intermediate species in Si–O bond rupture via F⁻ attack on Si(OH)2F-OSi(OH)3 (a molecular model of SiO2) in aqueous medium, 1 further explicit water, etchant at 1 mol/L, associative path; at this point: adduct by ωB97M-V/SMD//B3LYP-D4 -> Si–O(leaving group) Wiberg bond index 0.65, net atomic charge of the silicon centre from intrinsic atomic orbitals 1.95 e, q_IAO(leaving O) -1.03 e
the fourth intermediate in the aqueous cleavage of the Si-O bond of SiF3-OZr(OH)3 (a cluster model of a silicate of Zr) by water, 3 further explicit waters, in pure water, associative path; at this point: adduct by ωB97M-V/SMD//B3LYP-D4 -> Si–O(leaving group) Wiberg bond index 0.43, net atomic charge of the silicon centre from intrinsic atomic orbitals 1.94 e, q_IAO(leaving O) -0.82 e
transition state 2 of the aqueous-phase Si(OH)3-OSiH3 + H3PO4 reaction (Si–O scission, cluster model of SiO2), 6 further explicit waters, etchant at 1 mol/L, associative path; at this point: H transfer by ωB97M-V/SMD//B3LYP-D4 -> Si–O(leaving group) Wiberg bond index 0.43, net atomic charge of the silicon centre from intrinsic atomic orbitals 1.87 e, q_IAO(leaving O) -0.88 e
second transition state in the aqueous cleavage of the Si-O bond of Si(OH)3-OB(OH)3⁻ (a cluster model of borosilicate glass) by H3PO4 with H3O⁺, 3 further explicit waters, etchant at 1 mol/L, its parts already together, associative path; at this point: H transfer by ωB97M-V/SMD//B3LYP-D4 -> Si–O(leaving group) Wiberg bond index 0.59, net atomic charge of the silicon centre from intrinsic atomic orbitals 1.88 e, q_IAO(leaving O) -0.80 e
intermediate in the aqueous cleavage of the Si-O bond of Si(OH)3-OSO2OH (a cluster model of SiO2 in sulfuric acid) by OH⁻ with N(CH3)4⁺, 3 further explicit waters, etchant at 1 mol/L, its parts already together, associative path; at this point: adduct by ωB97M-V/SMD//B3LYP-D4 -> Si–O(leaving group) Wiberg bond index 0.51, net atomic charge of the silicon centre from intrinsic atomic orbitals 1.87 e, q_IAO(leaving O) -0.96 e
intermediate in the aqueous cleavage of the Si-O bond of Si(CH3)(OH)2-OSiH3 (a cluster model of a low-k organosilicate) by H3PO4, 2 further explicit waters, etchant at 1 mol/L, associative path; at this point: adduct by ωB97M-V/SMD//B3LYP-D4 -> Si–O(leaving group) Wiberg bond index 0.72, net atomic charge of the silicon centre from intrinsic atomic orbitals 1.78 e, q_IAO(leaving O) -1.01 e
second transition state in the aqueous cleavage of the Si-O bond of Si(OH)2-O in the ring Si(OH)2O(SiH2O)3 (a cluster model of SiO2) by HO2⁻ (keeping its O-O bond), 3 further explicit waters, etchant at 1 mol/L, associative path; at this point: Si-O breaks by ωB97M-V/SMD//B3LYP-D4 -> Si–O(leaving group) Wiberg bond index 0.21, net atomic charge of the silicon centre from intrinsic atomic orbitals 1.89 e, q_IAO(leaving O) -1.05 e
the fifth transition state in the aqueous cleavage of the Si-O bond of SiF3-OSn(OH)3 (a cluster model of a silicate of Sn) by OH⁻, 3 further explicit waters, etchant at 1 mol/L, associative path; at this point: Si-O breaks by ωB97M-V/SMD//B3LYP-D4 -> Si–O(leaving group) Wiberg bond index 0.06, net atomic charge of the silicon centre from intrinsic atomic orbitals 2.00 e, q_IAO(leaving O) -0.93 e
the third intermediate in the aqueous cleavage of the Si-O bond of Si(OSiH3)F2-OSiH3 (a cluster model of SiO2) by F⁻, 4 further explicit waters, etchant at 1 mol/L, associative path; at this point: adduct by ωB97M-V/SMD//B3LYP-D4 -> Si–O(leaving group) Wiberg bond index 0.35, net atomic charge of the silicon centre from intrinsic atomic orbitals 1.93 e, q_IAO(leaving O) -0.84 e
first transition state in the aqueous cleavage of the Si-O bond of Si(OH)2-O in the ring Si(OH)2O(SiH2O) (a cluster model of strained SiO2) by two HF, 3 further explicit waters, etchant at 1 mol/L, its parts already together, associative path; at this point: Si-F forms and 4 H transfers by ωB97M-V/SMD//B3LYP-D4 -> Si–O(leaving group) Wiberg bond index 0.66, net atomic charge of the silicon centre from intrinsic atomic orbitals 1.90 e, q_IAO(leaving O) -1.05 e, Si-F Wiberg bond order (forming bond) 0.17
fourth transition state (TS4) of OH⁻ attack on the Si-O bond of the SiO2 model cluster SiF3-OSi(OH)3 in water, 4 further explicit waters, etchant at 1 mol/L, associative path; at this point: Si-O breaks and 2 H transfers by ωB97M-V/SMD//B3LYP-D4 -> Si–O(leaving group) Wiberg bond index 0.40, net atomic charge of the silicon centre from intrinsic atomic orbitals 1.93 e, q_IAO(leaving O) -0.94 e
first transition state in the aqueous cleavage of the Si-O bond of Si(OH)2F-OH by HO2⁻ (keeping its O-O bond), 3 further explicit waters, etchant at 1 mol/L, associative path; at this point: Si-O forms by ωB97M-V/SMD//B3LYP-D4 -> Si–O(leaving group) Wiberg bond index 0.76, net atomic charge of the silicon centre from intrinsic atomic orbitals 1.94 e, q_IAO(leaving O) -0.94 e, Si-O Wiberg bond order (forming bond) 0.19
first TS of Si-O cleavage (SiO2 cluster model Si(OH)3-OSi(OH)2F, etchant HF with H3O⁺, aqueous), 3 further explicit waters, etchant at 1 mol/L, its parts already together, associative path; at this point: Si-F forms and 2 H transfers by ωB97M-V/SMD//B3LYP-D4 -> Si–O(leaving group) Wiberg bond index 0.67, net atomic charge of the silicon centre from intrinsic atomic orbitals 1.94 e, q_IAO(leaving O) -1.02 e, Si-F Wiberg bond order (forming bond) 0.22
fourth transition state in the aqueous cleavage of the Si-O bond of SiF3-OSiH3 (a cluster model of SiO2) by H3PO4, 2 further explicit waters, etchant at 1 mol/L, associative path; at this point: H transfer by ωB97M-V/SMD//B3LYP-D4 -> Si–O(leaving group) Wiberg bond index 0.36, net atomic charge of the silicon centre from intrinsic atomic orbitals 1.96 e, q_IAO(leaving O) -0.80 e
first transition state of OH⁻-driven Si-O bond cleavage in water for Si(CH3)(OH)2-OSiH3, a cluster representing low-k organosilicate glass (OSG), 6 further explicit waters, etchant at 1 mol/L, associative path; at this point: Si-O forms by ωB97M-V/SMD//B3LYP-D4 -> Si–O(leaving group) Wiberg bond index 0.62, net atomic charge of the silicon centre from intrinsic atomic orbitals 1.78 e, q_IAO(leaving O) -1.03 e, Si-O Wiberg bond order (forming bond) 0.23
fourth transition state in the aqueous cleavage of the Si-O bond of Si(OH)2F-OSi(OH)3 (a cluster model of SiO2) by HF, 1 further explicit water, etchant at 1 mol/L, associative path; at this point: Si-O breaks by ωB97M-V/SMD//B3LYP-D4 -> Si–O(leaving group) Wiberg bond index 0.22, net atomic charge of the silicon centre from intrinsic atomic orbitals 2.02 e, q_IAO(leaving O) -0.88 e